Computed values

monoclinic Cd3Zn2Se2Te3 (Cm); r2SCAN meta-GGA; a: 7.601 Å; length of lattice vector b: 4.389 Å; length of lattice vector c: 18.12 Å
tetragonal GaAl3As4 (I-42m), Si at the Al position (site 1 of 2), 1 in 15; PET-OMat-S+D3(BJ) (machine-learned potential); energy of substitution: 1.05 eV
monoclinic Cd2ZnS3 (Cm); DFT-LDA; V/N: 21.8 Å^3/atom
orthorhombic InGaAl2P4 (Pmm2), Ru at the Ga position, 1 in 4; GAM (remark: doubtful: it includes the strain energy of another functional's geometry); energy of substitution: 2.18 eV
orthorhombic GaAl2P3 (C222_1), (110) surface plane, 10.4 Å film; mBEEF; E_vac − E_CBM: 4.74 eV
L12 TaRh3 (Pm-3m), Ag at the Ta position, 1 in 8; HSE06 hybrid DFT; energy of substitution: 4.18 eV
trigonal PtAg (P-3m1), (10-11) surface plane, 9.3 Å film; DFT-LDA; work function Φ: 4.95 eV
SnGeSi4 (P3m1); optB86b-vdW; density of states N(E) averaged over approximately EF ± 0.4 eV: 0.091 states/eV per atom
orthorhombic Au3SbBi2 (Cmcm), (100) surface plane, 13.6 Å film; r2SCAN meta-GGA; surface energy per unit area: 0.53 J m-2
tetragonal Mg5Zr4 (I4/mmm); EAM (force field); lowest zone-centre optic mode frequency (negative when imaginary): 108.1 cm-1
monoclinic In6GaPAs6 (Cm), Sn at the As position (site 2 of 6), 1 in 18; r²SCAN+D3(BJ) (remark: doubtful: the moment doesn't fit the electron count, so bands are partly filled on this k-mesh); calculated energy of the lowest unoccupied state relative to the highest occupied state: 0.000 eV
Ta7Mo, (100) film, about 9 Å thick ({110} on the underlying cubic axes); HSE06 hybrid DFT; density of states N(E) averaged over approximately EF ± 0.2 eV: 0.776 states/eV per atom
orthorhombic Ca2Pd4Ge3Si (C222), La at the Ca position, 1 in 6; r²SCAN+SOC (remark: doubtful: it includes the strain energy of another functional's geometry); energy of substitution: -0.92 eV
cubic Nb3Ni (Pm-3n), Fe at the Ni position, 1 in 8; r²SCAN+rVV10; energy of substitution: 0.65 eV
triclinic TeSeF (P-1); HSE06+D3(BJ); ΔEf: -0.73 eV per atom
monoclinic Ca2VO3 (C2/m); DD-RSH-CAM; calculated max. energy gap near EF: 3.850 eV; calculated energy of the lowest unoccupied state relative to the highest occupied state: 3.850 eV; max. atomic spin moment ms: 2.449 μB
TiCoSi (P-62m), Li substituting for Co, 1 in 9; TM (remark: doubtful: it includes the strain energy of another functional's geometry); energy of substitution: 1.35 eV
rhombohedral Sc3Pd2 (R-3), Hf at the Sc position (10-fold site), 1 in 18; DFT (PBEsol); energy of substitution: 0.51 eV
rhombohedral Pt2NiAl3 (R3m), Ga at the Al position (site 2 of 3), 8.33% Ga; r²SCAN+rVV10; density of states N(E) averaged over approximately EF ± 0.4 eV: 0.471 states/eV per atom
tetragonal Co3Ga (I4/mmm); DFT (PBEsol); density of states N(E) averaged over approximately EF ± 0.2 eV: 1.481 states/eV per atom; Fermi-surface average of vF: 1.996 10⁵ m/s; spin polarization near EF: -74.18 %; max. atomic spin moment ms: 1.530 μB
monoclinic VCo2Ni3 (Cm); r2SCAN meta-GGA (remark: doubtful); ρ: 8.734 g/cm³; mean NN distance: 2.467 Å; a: 7.902 Å; length of lattice vector b: 3.545 Å; length of lattice vector c: 4.951 Å; lattice angle β of the conventional cell: 109.0 degrees
RuSnSe, (010) film, about 9 Å thick (on the ordered crystal's own axes); r2SCAN meta-GGA; density of states N(E) averaged over approximately EF ± 0.2 eV: 0.590 states/eV per atom
monoclinic InBiO4 (P2/c), neutral O monovacancy (next to 2 Bi and 1 In), 24-atom cell, from the pure elements; DFT (PBEsol); formation energy E_f: 1.69 eV
15R-ZnS (R3m), C substituting for S (site 4 of 5), 20% C; r2SCAN meta-GGA; a: 3.790 Å; length of lattice vector c: 45.54 Å; mean distance between the dopant and its 4 nearest neighbours: 2.310 Å; change in average atomic volume: -3.996 %
trigonal Ba3Fe2SnO9 (P-3m1); DFT (PBEsol); ΔEf: -2.08 eV per atom
monoclinic Mn2SCl2 (C2/m), Fe at the Mn position, 1 in 12; rVV10; total magnetic moment per cell: 1 μB; max. atomic spin moment ms: 4.313 μB
orthorhombic CaNiGa4 (Pmma), (001) surface plane, 20.5 Å film; DFT (PBEsol); surface energy per unit area: 0.76 J m-2
tetragonal Ca8As5P (I-4), Si at the As position (site 1 of 2), 1 in 10; DFT (PBEsol); energy of substitution: 1.98 eV
Cd7STe6 (R3m), neutral Te vacancy (site 5 of 6), 42-atom cell; HSE06 hybrid DFT; calculated max. energy gap near EF: 1.477 eV; calculated energy of the lowest unoccupied state relative to the highest occupied state: 1.477 eV
monoclinic Ca2Pt2GaSn3 (Cm), (010) surface plane, 4.4 Å film; DFT (PBEsol); work function Φ: 3.91 eV
baddeleyite-type titania, Pd at the Ti position, 1 in 8; GW (G0W0@PBE); calculated max. energy gap near EF: 2.678 eV; calculated energy of the lowest unoccupied state relative to the highest occupied state: 2.678 eV; vs experimental value: undoped TiO2 (phase not stated): band gap = 3.0 eV (298 K)
trigonal CaAg2Se2 (P-3m1), (11-20) surface plane, 8.6 Å film; r2SCAN meta-GGA; ionisation energy: 4.87 eV